Calculated properties

Cu28LuLa3O48 (Fm-3, cubic) by r2SCAN+U -> shear modulus 97 GPa, Young's modulus 251 GPa
PaInO4 (I4_1/amd, tetragonal) by DFT-HSE06 -> calculated band gap 3.94 eV
FeO (C2/c, monoclinic) by DFT-HSE06 -> calculated band gap 2.29 eV
distorted infinite-layer FeCaO2, (0 0 1) surface plane by r2SCAN+U+rVV10 -> surface energy 1.29 J/m2
Mg16Sn8Ge8BiP31 (P1), (01-2) surface by DFT-r2SCAN (remark: may be polar) -> surface energy 0.86 J/m2
V7Ga8ZnO24 (P-3m1, trigonal) by r2SCAN+U (remark: the magnetic order is undecided) -> largest atomic moment 1.59 μB, magnetisation 0.37 T, lead of parallel spins over the best other order 0.0 meV per magnetic atom
Er5Ge3C (P6_3/mcm, hexagonal), (10-11) surface plane by DFT-r2SCAN -> work function 2.91 eV
SnBeSb2 (I-42d, tetragonal) by DFT-HSE06 -> calculated least direct gap 0.79 eV, calculated band gap with spin-orbit coupling 0.33 eV
Al8Cu4Ag3KTe16 (I-4, tetragonal) by HSEsol -> volume 29.1 Å³/atom
Sn4TcLi (I4/mcm, tetragonal) by r2SCAN+rVV10 -> elongation of the equilibrium shape 1, flatness of the equilibrium shape 1.43, share of the equilibrium shape on its main form of face 22 %, mean surface energy of the equilibrium shape 1.00 J/m², formation energy of a 5 nm particle 0.026 eV per atom, sphericity of the equilibrium shape 0.95
InRhO3 (P21/c) by DFT-r2SCAN -> formation energy -1.36 eV/atom
Ge2Te3 (R-3m, rhombohedral) by r2SCAN+rVV10 -> shear modulus 8 GPa, Young's modulus 21 GPa
BeHg3Mg8S12 (P1, triclinic) by r2SCANh -> net magnetic moment 0.00 μB/atom
Rh5Al2Si (Pbam) by DFT-r2SCAN -> net magnetic moment 0.00 μB/atom
Sn7CrO16 (Immm, orthorhombic) by r2SCANh -> formation energy -1.87 eV/atom
Ni27GeSi26 (Pm-3m, cubic) by DFT-r2SCAN -> formation energy -0.23 eV/atom